| Formula | Functional | Remark | Valence offset (film less substrate) [eV] | Conduction offset (film less substrate) [eV] |
|---|---|---|---|---|
| Pa3̄ MgTe₂(110) grown on Pbcn Rh₂O₃(001) | r²SCAN+rVV10 with HSE06 band edges | - | 0.476 | -0.345 |
| P4₂/mnm SnO₂(100) grown on Pn3̄m SiC₂N₄(100), fit 4 | r²SCAN+rVV10 with HSE06 band edges | - | -1.12 | -3.83 |
| Pmn2₁ AgCu₂PS₄(010) grown on R3̄m GeSb₂Te₄(0001) | r²SCAN+rVV10 with HSE06 band edges | - | -1.29 | 0.973 |
| Ia3̄ Dy₂O₃(110) grown on Fm3̄m GeTe(100) | r²SCAN+rVV10 with HSE06 band edges | 4f levels left out | -3.58 | 1.63 |
| R3̄m CuAlO₂(011̄2) grown on Pbam Ca₂SnO₄(111) | r²SCAN+rVV10 with HSE06 band edges | - | 1.56 | 0.585 |
| Immm CsS(010) grown on P6₃mc AlN(101̄0) | r²SCAN+rVV10 with HSE06 band edges | - | 1.23 | -1.71 |
| P2₁/c LaTaO₄(001) grown on P4₂/mnm CoF₂(100), fit 2 | r²SCAN+rVV10 with HSE06 band edges | - | -1.22 | -1.19 |
| I4/mmm Sr4P2O(001) on I4/mmm Rb2CaH4(001) | r²SCAN+rVV10 with HSE06 band edges | - | 1.93 | -0.590 |
| R3̄m KLaO₂(101̄4) grown on I4̄2d CuInS₂(110) | r²SCAN+rVV10 with HSE06 band edges | - | -0.720 | 3.22 |
| Pnma MoO₃(100) grown on F4̄3m ZnS(110) | r²SCAN+rVV10 with HSE06 band edges | - | -2.38 | -2.58 |
| P6₃mc CdS(101̄0) grown on P4mm BaTiO₃(100) | r²SCAN+rVV10 with HSE06 band edges | - | 1.55 | 0.453 |
| P3̄m1 MgO₂H₂(0001) grown on F4̄3m CdS(111)A | r²SCAN+rVV10 with HSE06 band edges | - | 0.990 | 5.42 |
| F4̄3m ScNiSb(110) grown on P3̄m1 CaMg₂As₂(101̄1) | r²SCAN+rVV10 with HSE06 band edges | - | 1.22 | -0.266 |
| P2₁/m HfSe₃(001) grown on I4̄2d CuInS₂(110) | r²SCAN+rVV10 with HSE06 band edges | - | -0.221 | -0.583 |
| F-43m ZnSe(100) on Fdd2 Sr3P4(100), fit 3 | r²SCAN+rVV10 with HSE06 band edges | - | -1.08 | -0.235 |
| Fd3̄m C(110) grown on P3₂21 SiO₂(101̄1), fit 2 | r²SCAN+rVV10 with HSE06 band edges | - | 2.49 | -0.0676 |